Simulation summary

At the rev-vdW-DF2//r²SCAN+rVV10 level, the etch step (*N)SiF3 + HF(g) + NH3(g) → *NH + NH3(g) + SiF4(g) (HF breaking the last Si-N back bond, with NH3 as the proton's relay; once the site has reacted with 2 HF) on β-Si3N4(0001) with F and NH coverages of 6.0 and 6.0 nm⁻² (A_cell = 1.50 nm²) (remark: not checked against measurements) shows a co-adsorption energy of both molecules before reaction (negative if bound) of -1.25 eV, a reaction energy (from the separated reactants to the separated products) of -0.79 eV, a reaction energy (from the separated reactants to the adsorbed products, before desorption) of -1.45 eV and a desorption energy of both gaseous products of 0.66 eV.

At the r²SCAN+rVV10 level, the etch step (*O)2Si(CH3)2 + HF(g) + NH3(g) → (*O)SiF(CH3)2 + *OH + NH3(g) (HF breaking the Si-O back bond, with NH3 as the proton's relay) on amorphous SiO2 functionalized with Si-CH3 at 4.1 groups per nm² (Si site, starting coordination 2 O (1.64, 1.65 Å) + 2 C (1.84, 1.85 Å), rupture of the 1.64 Å bond, lateral cell area 1.45 nm²) (remark: not checked against measurements; one patch of a glass that a learned potential made; one site of one small amorphous model) shows a co-adsorption energy of both molecules before reaction (negative if bound) of -1.23 eV and a reaction energy (from the separated reactants to the separated products, at the best site found) of -1.26 eV.